Ti2SSe3 in P3m1; r2SCAN+rVV10; mean density of states in a window of roughly ±0.4 eV centred on EF 0.249 states/eV per atom
CsNaCd8Bi6 in Pmmm, +1.5% biaxial strain in the (001) plane; PBEsol; mean density of states in a window of roughly ±0.4 eV centred on EF 0.294 states/eV per atom